With DFT-r2SCAN, we obtain for an In atom (bonded to 6 O at 2.06 to 2.36 Å) in low-density amorphous InGaZnO4 (5.53 g/cm³) (pristine, quenched model 8) (remark: such values missed their lab check, which had only other elements; a learned potential made the glass) an indium-115 quadrupolar coupling C_Q of 218 MHz and an asymmetry parameter of the nuclear quadrupole interaction of 0.44.

Calculations on a Si atom (bonded to 4 H) of intact adsorbed SiH4 on p(2×1)-O/Mo(110) (0.5 ML, threefold hollow) (coverage = 0.89/nm2) with RPBE ΔSCF on r²SCAN+rVV10 geometries (remark: not checked against measurements; at best metastable, as a reacted form is lower) yield a ΔEB(Si 2p3/2) relative to Si bound to 4 H in SiH4(g), with the adsorbate-free work function φ added to the Fermi-referenced EB of -1.75 eV.